At the PBE level, AuAgF6 (P4_2/mcm) shows a ρ of 6.05 g/cc, an E_hull (compound itself excluded from the hull) of 32 meV/atom and a cohesive energy (E_coh) of 2.59 eV per atom.